Calculated properties

formula	symmetry	system	method	remark	result
15R-SiC	-	W incorporated on the Si sublattice (site 4 of 5), 1 in 35	r²SCAN+D3(BJ)	-	net spin moment of the cell 2 μB; largest spin moment on one atom 0.893 μB
Ti3W2Zn	-	(110)-cut slab, about 9 Å thick, with V for the outermost Ti	PBEsol	-	magnetic moment 0.1 μB/atom
Rh4Cu5	I4/mmm, no. 139	-	SOGGA	doubtful: it includes the strain energy of another functional's geometry	formation energy 0.1 eV/atom
MgSnPAs(010)	Cc, no. 9	4.2 Å film	HSE06	-	surface energy 0.6 J/m2
Pd4Cu3In2(010)	C2/m, no. 12	4.0 Å film	HISS	doubtful: it includes the strain energy of another functional's geometry	surface energy 1.3 J/m2
Zr4Zn2ON	Amm2	-	r²SCAN	-	bulk modulus 150 GPa
TaWN(10-10)	P31m, no. 157	13.5 Å film	HSE06	doubtful: it includes the strain energy of another functional's geometry	surface energy 2.8 J/m2
HfTaS2Te2	P3m1	-	PBEsol	-	density of states within about 0.4 eV of the Fermi level 0.467 states/eV per atom
LaZn3N3	P63/mmc	neutral N vacancy (3-fold site), 42-atom cell	HSE06	-	calculated widest gap near the Fermi level 0.770 eV; calculated gap between filled and empty levels 0.000 eV
InGa3Al2N6	P31m	(10-10) surface, 4.8 Å film	HSE06	-	electron affinity 3.8 eV
NaLiTaNbTe4	C2/m, no. 12	-	PET-MAD-S 1.6 (machine-learned potential)	-	shear modulus (Hill average) 31.97 GPa; Young's modulus (Hill average) 79.02 GPa; highest zone-centre vibration of the computed cell 259.4 cm⁻¹; energy of mixing from NaLiNb2Te4 and NaLiTa2Te4 in the P-3m1 structure 1.655 meV/atom; Poisson's ratio (Hill average) 0.236; longitudinal speed of sound in a polycrystal 3.635 km/s
CoV	Pm-3m, no. 221	Fe incorporated on the Co sublattice, 1 in 16	PBEsol	-	substitution energy -0.2 eV
Ba3Rh3Cu2IrSn6	F222, no. 22	-	r²SCAN	-	mean distance from Cu to its 4 nearest neighbours 2.603 Å
MgTi2Ir2	P4/mbm, no. 127	-	HSE06	doubtful: it includes the strain energy of another functional's geometry	formation energy -0.8 eV/atom
AgP3O8	C2/m, no. 12	Cu incorporated on the Ag sublattice, 1 in 4	PET-OMat-S (machine-learned potential)	-	substitution energy 0.2 eV
Pt	-	substitutional Pb, 1 in 27	BLYP	-	density of states within about 0.4 eV of the Fermi level 1.369 states/eV per atom
NiAg2Cu4	I4mm, no. 107	-	PBEsol	-	elastic constant C33 160.7 GPa; elastic constant C44 84.37 GPa; Poisson's ratio (Hill average) 0.381; longitudinal speed of sound in a polycrystal 4.582 km/s; transverse speed of sound in a polycrystal 2.006 km/s; elastic Debye temperature 289.0 K
ZrTaAg(100)	P4/nmm, no. 129	8.5 Å film	PET-OMat-S (machine-learned potential)	-	surface energy 1.7 J/m2
Mg2IrZn2(001)	C2/c, no. 15	9.9 Å film	r²SCAN+SOC	doubtful: it includes the strain energy of another functional's geometry	surface energy 1.3 J/m2
MgSe2	Pnnm, no. 58	neutral Se-on-Mg antisite, 24-atom cell	PBEsol	-	calculated gap between filled and empty levels 0.188 eV
Hf3Ir3Co3AlIn2	Imm2	-	HISS	-	density of states within about 0.4 eV of the Fermi level 0.234 states/eV per atom; spin polarisation near the Fermi level 77.71 %; largest spin moment on one atom 1.692 μB; energy of mixing from HfIrCoAl and HfIrCoIn in the F-43m structure 1.551 meV/atom
MgInBr3(010)	Pnma, no. 62	3.9 Å film	r²SCAN	-	electron affinity 2.5 eV
Sr2ZnGa2	C2/m, no. 12	-	r²SCAN	-	elastic Debye temperature 242.9 K
Y2ZnSi	C2/m	-	vdW-DF3-opt1	-	calculated band gap 0.0 eV